DFT results

otherwise H-terminated Si(110), band of the antisymmetric deformation of GeH3 bonded to Si (2 modes per cell) at the reacting site after the step GeH4(g) → GeH3* + H* (at two bonded surface atoms (bare Si and bare Si)), simulation cell of 1.3 nm² by DFT (PBEsol) (remark: not checked against measurements; the product may have lower forms) → surface-normal component of the infrared intensity per cell 1.8 km/mol
amorphous ternary oxide containing indium and gallium in a mole ratio of 1 to 1, O atom (bonded to 2 In and 1 Ga at 1.84 to 2.25 Å), non-defective cell, melt-quench realization 4 by DFT (r2SCAN) (remark: such values missed their lab check; a learned potential made the glass) → ¹⁷O C_Q 5.62 MHz, quadrupolar asymmetry parameter η<sub>Q</sub> 0.27
P-doped 2H-WSe<sub>2</sub> (P63/mmc, 6.25% of Se sites substituted, 2.0×10²¹ cm⁻³), layered bulk crystal, periodic neutral dopants, pristine r2SCAN+rVV10 cell, no SOC by HSE06 on r2SCAN+rVV10 geometries (remark: this method missed its lab check; the sampled k-points may miss some valleys) → optical effective mass m*<sub>opt</sub> of the dopant-free host with as many holes and a uniform neutralizing background 0.798 m₀, unscreened plasma frequency ħω_p (undoped host, same hole density, compensating jellium) 1.87 eV
wurtzite GaN alloyed with Y at 50% of the cation sites, fully relaxed Ga<sub>24</sub>Y<sub>24</sub>N<sub>48</sub> supercell, one special quasi-random structure by DFT (PBEsol) (remark: not checked against measurements) → static relative permittivity ε<sub>r</sub> normal to c at constant strain 13.54, static dielectric constant along c at fixed strain 18.66
surface decomposition of SiH<sub>2</sub>Cl* to SiHCl* + H* on the Si termination of Mo<sub>5</sub>Si<sub>3</sub>(110) by rev-vdW-DF2 (remark: not checked against measurements) → Δ<sub>r</sub>E for separately adsorbed species -0.06 eV
amorphous In-Ga-Zn oxide (In:Ga:Zn = 1:4:1), Zn atom (neighbours O at 1.91, 1.96 and 1.96 Å; nearest metal Ga at 2.61 Å; 4.74 Å from the defect) at an O vacancy holding one H (charge 0; as H on metal; the missing O was bonded to 1 In, 1 Ga and 2 Zn; nearest metals Zn at 1.7 Å, Zn at 1.9 Å, Ga at 2.2 Å, In at 2.4 Å and Ga at 3.5 Å) by LAK on r2SCAN geometries (remark: a learned potential made the glass; this form is never the stable one in HSE06) → s-projected atomic spin population (PAW sphere) 0.040 electrons, p-projected spin density integrated over the atomic PAW sphere 0.054 electrons, on-site d spin population (PAW sphere) 0.018 electrons
YMgIn in No. 189, r2SCAN-optimized geometry by r2SCAN+SOC → specific Sharvin conductance, (0001) plane 0.116 ×10¹⁵ S/m², specific Sharvin conductance, (10-10) plane 0.0628 ×10¹⁵ S/m², specific Sharvin conductance, (11-20) plane 0.0612 ×10¹⁵ S/m², specific Sharvin conductance, (10-11) plane 0.105 ×10¹⁵ S/m²
the gas-phase reaction MoCl5 + Si(NH2)(OSiH3)3 → Mo(NHSi(OSiH3)3)Cl4 + HCl, second reactant: a molecular model of an amino group on oxide; surface modeled: silicon oxynitride by PBE0-D3(BJ)//ωB97X-D3(BJ) (remark: not checked against measurements) → enthalpy change of the reaction at 298 K -31.7 kJ/mol
the gas-phase dissociative ionization e⁻ + Mo(CO)2(N2) → Mo(CO)(N2)⁺ + CO + 2 e⁻ by ωB97M-V//ωB97X-D3(BJ) (remark: not checked against measurements) → thermochemical onset at 0 K 8.10 eV
amorphous ternary oxide containing indium and gallium in a mole ratio of 1 to 2, Ga atom (bonded to 4 O; to 5 O without the defect; 2.11 Å from the defect) at an O vacancy (charge +2; the missing O was bonded to 1 In and 2 Ga; nearest metals Ga at 2.1 Å, In at 2.1 Å, Ga at 2.2 Å, Ga at 2.6 Å and Ga at 3.4 Å) by DFT (r2SCAN) (remark: such values missed their lab check; a learned potential made the glass; includes a lasting rearrangement of the glass) → ⁷¹Ga C_Q 21.1 MHz, quadrupolar asymmetry parameter η<sub>Q</sub> 0.36
amorphous-phase InGaZnO<sub>4</sub>, O atom (bonded to 1 In, 1 Ga and 1 Zn; 2.77 Å from the defect) at interstitial H (charge -1; as H on metal; nearest metals In at 1.8 Å, Zn at 2.0 Å, Ga at 2.9 Å, Ga at 3.0 Å and Ga at 3.2 Å) by HSE06 on r2SCAN geometries (remark: such values missed their lab check; a learned potential made the glass; usually not the lowest form at this charge; includes a lasting rearrangement of the glass) → ¹⁷O C_Q 5.13 MHz
reaction Al(N(CH3)2)2(Cp)* → Al(N(CH3)2)2* + (Cp)* on Al-terminated Al3Ta(110) by RPBE//rev-vdW-DF2 (remark: this method puts whole depositions too far uphill) → Δ<sub>r</sub>E for separately adsorbed species -0.36 eV
SiCl<sub>2</sub>SiCl<sub>3</sub>(ads) on Si-terminated t-MoSi<sub>2</sub>(112) (O precoverage = 9.7 nm⁻²), A = 1.24 nm² by RPBE//rev-vdW-DF2 (remark: the same calculation in rev-vdW-DF2 missed its lab check on clean surfaces; the surface itself rearranges; the layer rearranges into a lower form than its reference; the layer has a lower arrangement that the search missed; the search may have missed a lower arrangement of the layer; may include a further rebuilding of the surface) → formation energy relative to HCl(g), SiH<sub>4</sub>(g) and H<sub>2</sub>(g) -3.39 eV, ΔΔE_ads vs. clean surface (positive = weaker binding) 0.38 eV
gaseous Ru(NH2)3⁺, singlet, cation of: triamidoruthenium by ωB97M-V//ωB97X-D3(BJ) (remark: a ground state's spin is unsure) → electronic energy difference (triplet minus singlet) 0.05 eV
amorphous SiOCN with 11% H (modelled as Si40O40N18C10H14), one H2O molecule, at one cell's lowest site, centred 2.18 Å from the nearest atom of the undisturbed glass, closest contact O to H 2.04 Å, at rest by r2SCAN+rVV10 (remark: the glass is a bond-switching model; for the intact gas, which may also react with the glass) → q<sub>Bader</sub>(molecule) -0.01 e, r<sub>max</sub> (longest bond in the molecule) 0.972 Å, maximum host-atom displacement 0.17 Å, distortion energy of the glass matrix 0.04 eV
bare (0001) face of ruthenium, reaction Ru(PhEt)(Et-chd) → Ru(PhEt)* + Et-chd* (Ru(PhEt)(Et-chd) = (1-ethyl-1,4-cyclohexadiene)(ethylbenzene)ruthenium) at a full inhibitor layer of (dimethylamino)trimethylsilane (bound by SiMe3(NMe2) → SiC5H14N* + ½ H2; 1.9 per nm²), supercell area of 1.57 nm² by rev-vdW-DF2//r2SCAN+rVV10 (remark: not checked against measurements; from a constrained structure, not a true saddle; the inhibitors move aside, over an unknown barrier) → transition-state level, with the zero of energy at the separated reactants 2.37 eV, E<sub>TS</sub> − E<sub>IS</sub>, with the adsorbed state as initial state (IS) 2.56 eV, change in transition-state energy on inhibition, inhibited minus uninhibited, most favourable site on each surface 4.03 eV